Calculated properties

| Compound | Space group | System | Functional | Result |
|---|---|---|---|---|
| K<sub>3</sub>HfNb<sub>2</sub>O<sub>9</sub> | P-3m1, no. 164 | neutral native Nb interstitial (Nb<sub>i</sub>), 30-atom cell | rMS-RPBEl | N(E) within ~0.4 eV of E<sub>F</sub> 0.219 states/eV per atom |
| Hf2ZrC3 | I4/mmm | (110) surface, 9.3 Å film | SevenNet-l3i5 (machine-learned potential) | surface energy γ 1.8 J m-2 |